First-principles data

1. otherwise H-covered Si(001)-2×1, band of the wag of BH2 bonded to two Si (one mode per cell) at the reacting site after the step B2H6(g) → BH3* + BH3(g) (at the two atoms of one dimer (bare Si and bare Si)), 2.4 nm² cell: PBEsol (remark: not checked against measurements; the product may have lower forms) integrated IR absorption intensity per cell, polarised along the surface normal 0.4 km/mol